Hf-Mn-Fe compound Hf2Mn3Fe (space group P6_3/mmc, No. 194) | GGA-PBEsol | elastic constant C13: 159.6 GPa | elastic constant C33: 351.9 GPa | elastic constant C44: 79.42 GPa | largest spin moment on one atom: 1.129 μB | Poisson's ratio (Hill average): 0.333 | longitudinal speed of sound in a polycrystal: 4.716 km/s
francium potassium fluoride (FrK2F3) (space group P-3m1, No. 164) | GGA-PBEsol | elastic constant C13: 20.88 GPa | elastic constant C33: 43.41 GPa | elastic constant C44: 18.01 GPa | Poisson's ratio (Hill average): 0.279
La2S2Po (space group P-3m1, No. 164) | GGA-PBEsol | elastic constant C13: 39.93 GPa | elastic constant C33: 78.69 GPa | elastic constant C44: 33.85 GPa | Poisson's ratio (Hill average): 0.315
iron palladium boride (Fe2PdB2) (space group P4/mbm, No. 127) | GGA-PBEsol | elastic constant C13: 191.2 GPa | elastic constant C33: 297.8 GPa | elastic constant C44: 151.9 GPa | largest spin moment on one atom: 1.796 μB | Poisson's ratio (Hill average): 0.330 | longitudinal speed of sound in a polycrystal: 6.557 km/s